{"formula": "CO* → C* + O* on Ni/Si-terminated NiSi(111)", "xc": "harmonic transition-state theory on r²SCAN+rVV10//rev-vdW-DF2", "remark": "the same calculation in rev-vdW-DF2 missed its lab check on barriers; the surface itself rearranges", "log10 of the site-normalized backward rate constant in s⁻¹ at unit coverages, 300 °C": -7.3}
{"formula": "the reaction RhH(PF3)4* → Rh(PF3)4* + H* on Si-terminated MnP-type RhSi(011) (axes b < a < c)", "xc": "harmonic transition-state theory on RPBE//rev-vdW-DF2", "log10 of the site-normalized backward rate constant in s⁻¹ at unit coverages, 300 °C": 11.1, "log10 of the reaction probability per incident gas molecule at 300 °C": -15.0}
{"formula": "SiHCl3* → SiCl3* + H* on Ni(111)", "xc": "harmonic transition-state theory on RPBE//rev-vdW-DF2", "remark": "the path may rise further; it probably has a faster way to split; only an estimate, as no saddle converged; further bonds break past the saddle", "log10 of the site-normalized backward rate constant in s⁻¹ at unit coverages, 300 °C": 4.9, "log10 of the reaction probability per incident gas molecule at 300 °C": -6.2}
{"formula": "CCCHCHCCO* → CCHCHCC* + CO* on Mo(111)", "xc": "harmonic transition-state theory on rev-vdW-DF2", "remark": "this method missed its lab check on barriers; the saddle has no imaginary mode on a rigid slab; a lower minimum than the products' lies just after the saddle", "log10 of the site-normalized backward rate constant in s⁻¹ at unit coverages, 300 °C": 10.7}
{"formula": "the reaction H2O* + Cl* → HCl* + OH* on Si-terminated PtSi(011) (axes b < a < c)", "xc": "harmonic transition-state theory on optB88-vdW//rev-vdW-DF2", "remark": "the same calculation in rev-vdW-DF2 missed its lab check on barriers", "log10 of the site-normalized backward rate constant in s⁻¹ at unit coverages, 300 °C": 11.3}
{"formula": "BH decomposition (BH* → B* + H*) over F-modified Ir(211) with 14.6 F adatoms per nm²", "case": "1.09 nm² surface supercell", "xc": "harmonic transition-state theory on RPBE//rev-vdW-DF2", "remark": "the layer rearranges into a higher form than its reference, and a lower one may exist; an adsorbed state may be short-lived; the layer has a lower arrangement that the search missed; the layer rearranges into a lower form than its reference; the products may have a lower form, or attract", "log10 of the site-normalized backward rate constant in s⁻¹ at unit coverages, 300 °C": 13.1}
{"formula": "reaction RuCp2* → Ru(Cp)* + (Cp)* on Ru(10-11)", "xc": "harmonic transition-state theory on RPBE//rev-vdW-DF2", "remark": "the saddle is mainly another motion than the bond's breaking", "log10 of the site-normalized backward rate constant in s⁻¹ at unit coverages, 300 °C": -18.8, "log10 of the reaction probability per incident gas molecule at 300 °C": -16.5}
{"formula": "the reaction Ta(CH3)3Cl2* + H* → Ta(CH3)3Cl* + HCl* on Al-terminated Al3Ta(110)", "xc": "harmonic transition-state theory on optB88-vdW//rev-vdW-DF2", "remark": "the same calculation in rev-vdW-DF2 missed its lab check on barriers; only an estimate, as no saddle converged", "log10 of the site-normalized backward rate constant in s⁻¹ at unit coverages, 300 °C": 5.3}
{"formula": "reaction Al(acac)(CH3)2* → Al(CH3)2* + acac* on Al-terminated θ-CuAl2(001)", "case": "acac: acetylacetonate", "xc": "harmonic transition-state theory on rev-vdW-DF2", "remark": "this method missed its lab check on barriers; the surface itself rearranges", "log10 of the site-normalized backward rate constant in s⁻¹ at unit coverages, 300 °C": 9.7}
{"formula": "AlCl2* → AlCl* + Cl* on W(110)", "xc": "harmonic transition-state theory on optB88-vdW//rev-vdW-DF2", "remark": "the same calculation in rev-vdW-DF2 missed its lab check on barriers", "log10 of the site-normalized backward rate constant in s⁻¹ at unit coverages, 300 °C": 7.6}
{"formula": "surface decomposition of SiFI* to SiF* + I* on the Si termination of TaSi2(10-12)", "xc": "harmonic transition-state theory on rev-vdW-DF2", "remark": "this method missed its lab check on barriers; the surface itself rearranges", "log10 of the site-normalized backward rate constant in s⁻¹ at unit coverages, 300 °C": 4.7}
{"formula": "the reaction CH3OH* → CH3O* + H* on Co/Si-terminated CoSi(100)", "xc": "harmonic transition-state theory on r²SCAN+rVV10//rev-vdW-DF2", "remark": "the same calculation in rev-vdW-DF2 missed its lab check on barriers; the energy of spin polarization is rev-vdW-DF2's; the slab's lower magnetic state isn't used", "log10 of the site-normalized backward rate constant in s⁻¹ at unit coverages, 300 °C": 2.4}
{"formula": "HfCl2(a) → HfCl(a) + Cl(a) on HfN(100)-Hf/N", "xc": "harmonic transition-state theory on RPBE//rev-vdW-DF2", "remark": "the program warned about an electronic state", "log10 of the site-normalized backward rate constant in s⁻¹ at unit coverages, 300 °C": 7.8}
{"formula": "C2H4* dissociation to CH2CH* and H* on the Al/Sc-terminated Al3Sc(111) surface at a preadsorbed N coverage of 13.8 nm⁻²", "case": "1.16 nm² surface supercell", "xc": "harmonic transition-state theory on r²SCAN+rVV10//rev-vdW-DF2", "remark": "the same calculation in rev-vdW-DF2 missed its lab check on clean surfaces' barriers; the surface itself rearranges; the layer rearranges into a higher form than its reference, and a lower one may exist; the layer rearranges into a lower form than its reference; the layer has a lower arrangement that the search missed; the barrier may be too high, as the path starts above the reactants' lowest state; counts from the reactant's rearranged layer; the top may be too high, as its layer is in a higher form than the reactant's; the layer is metastable", "log10 of the site-normalized backward rate constant in s⁻¹ at unit coverages, 300 °C": -4.6}
{"formula": "surface reaction Al(CH3CH(CH2)CH3)(acac)(ads) → Al(acac)(ads) + CH3CH(CH2)CH3(ads) on the Al/Co termination of CoAl(110)", "case": "acac: acetylacetonate", "xc": "harmonic transition-state theory on r²SCAN+rVV10//rev-vdW-DF2", "remark": "the same calculation in rev-vdW-DF2 missed its lab check on barriers; an earlier saddle may be higher; the slab's lower magnetic state isn't used", "log10 of the site-normalized backward rate constant in s⁻¹ at unit coverages, 300 °C": 8.1}
{"formula": "the reaction Cu(cod)* + O* → Cu(cyclo[CH2CH2CHCHCH2CHCHCH])* + OH* on Cu(111)", "case": "cod: 1,5-cyclooctadiene", "xc": "harmonic transition-state theory on optB88-vdW//rev-vdW-DF2", "remark": "the same calculation in rev-vdW-DF2 missed its lab check on barriers", "log10 of the site-normalized backward rate constant in s⁻¹ at unit coverages, 300 °C": 9.9}
{"formula": "Al(C2H5)3* + TiBr4* -> Al(C2H5)3Br* + TiBr3* on Al-terminated Al3Ti (110)", "xc": "harmonic transition-state theory on RPBE//rev-vdW-DF2", "remark": "the program warned about an electronic state; the saddle is only one stage's, and another may be higher; DFT didn't follow the whole path; a reactant or product has no intact minimum", "log10 of the site-normalized backward rate constant in s⁻¹ at unit coverages, 300 °C": 8.7}
{"formula": "AlHCl(a) → AlH(a) + Cl(a) on IrAl(110)-Al/Ir", "xc": "harmonic transition-state theory on optB88-vdW//rev-vdW-DF2", "remark": "the same calculation in rev-vdW-DF2 missed its lab check on barriers", "log10 of the site-normalized backward rate constant in s⁻¹ at unit coverages, 300 °C": 11.8}
{"formula": "surface reaction CH3O(ads) → HCHO(ads) + H(ads) on C49-TiSi2(021) with Si termination (lattice parameters a < c < b)", "xc": "harmonic transition-state theory on optB88-vdW//rev-vdW-DF2", "remark": "the same calculation in rev-vdW-DF2 missed its lab check on barriers; the surface itself rearranges", "log10 of the site-normalized backward rate constant in s⁻¹ at unit coverages, 300 °C": 1.7}
{"formula": "the reaction SiH3OC(CH3)(CHC(CH3)(O))* → acac* + SiH3* on Ru/Si-terminated CsCl-type RuSi(110)", "case": "acac: acetylacetonate", "xc": "harmonic transition-state theory on r²SCAN+rVV10//rev-vdW-DF2", "remark": "the same calculation in rev-vdW-DF2 missed its lab check on barriers; it probably has a faster way to split", "log10 of the site-normalized backward rate constant in s⁻¹ at unit coverages, 300 °C": 6.7, "log10 of the reaction probability per incident gas molecule at 300 °C": 0.0}
{"formula": "CH3NH2* → CH2NH2* + H* on the Si-terminated (10-11) surface of hexagonal MoSi2", "xc": "harmonic transition-state theory on r²SCAN+rVV10//rev-vdW-DF2", "remark": "the same calculation in rev-vdW-DF2 missed its lab check on barriers; the surface itself rearranges", "log10 of the site-normalized backward rate constant in s⁻¹ at unit coverages, 300 °C": -0.5}
{"formula": "reaction Mo((CH3)3CNH)(NH)* + H* → Mo(NH)* + (CH3)3CNH2* on Mo/N-terminated β-Mo2N(001)", "xc": "harmonic transition-state theory on optB88-vdW//rev-vdW-DF2", "remark": "the same calculation in rev-vdW-DF2 missed its lab check on barriers; the program warned about an electronic state; only an estimate, as no saddle converged", "log10 of the site-normalized backward rate constant in s⁻¹ at unit coverages, 300 °C": 4.8}
{"formula": "reaction BC* → B* + C* on Si-terminated IrSi(011) (axes b < a < c)", "xc": "harmonic transition-state theory on rev-vdW-DF2", "remark": "this method missed its lab check on barriers", "log10 of the site-normalized backward rate constant in s⁻¹ at unit coverages, 300 °C": 8.0}
{"formula": "the reaction RhCl3* + Al* → RhCl2* + AlCl* on Rh(111)", "xc": "harmonic transition-state theory on optB88-vdW//rev-vdW-DF2", "remark": "the same calculation in rev-vdW-DF2 missed its lab check on barriers; a lower minimum than the products' lies just after the saddle; no saddle, as the path falls straight to the products", "log10 of the site-normalized backward rate constant in s⁻¹ at unit coverages, 300 °C": 4.7}